Calculations on acetone adsorbed on α-cristobalite SiO2(101) with 2.4 OSiMe3 and 2.4 OH per nm² (coverage 0.61 per nm², intact) with ωB97M-V//r2SCAN+rVV10 (remark: not checked against measurements; distant slab atoms move, so it may depend on the cell's size; one of several forms of this termination; at best metastable, as a reacted form is lower in r2SCAN+rVV10) yield a binding energy to the surface (negative if bound) of -0.70 eV.